Compound  System  Theory  Shortest distance from the molecule's O to the surface's Hf [Å]  Shortest distance from the molecule's Mo to the surface's O [Å]  Precursor Mo height relative to the top of the undisturbed layer (highest heavy atom) [Å]  Adsorbate net charge from Bader analysis [e]
monoclinic HfO2(-111) hydroxylated to 2.3 OH/nm² at terminal sites and 2.3 OH/nm² at bridging sites  MoO2Cl2 adsorbed on a full inhibitor layer of aniline (bound by aniline + OH* → C6H6N* + H2O; 4.6 per nm²), less one molecule per cell,, 1.31 nm² cell  r²SCAN+rVV10  2.20  2.23  -2.2  -0.23